First-principles data

We ran transition-state theory on r2SCAN+rVV10 on the reaction O-H* + MoO2Cl2 → O-MoO2Cl* + HCl at a full inhibitor layer of butanoic acid (bound by nPrCOOH + OH* → C4H7O2* + H2O; 3.4 per nm²) on amorphous SiO2 surface with an OH density of 4.1 nm⁻² (1.45 nm² supercell, gas pressure 10 Pa) (remark: not checked against measurements; an unconfirmed saddle; one patch of a glass that a learned potential made; the separated products may be too high; the slab has a lower form; with estimated vibrations) and found that its log10 of the net turnover frequency in s⁻¹ at 250 °C, neglecting competing reactions is -8.4, its log10 of the net turnover frequency in s⁻¹ at 400 °C, neglecting competing reactions is -6.7 and its log10 of the net turnover frequency in s⁻¹ at 550 °C, neglecting competing reactions is -5.6.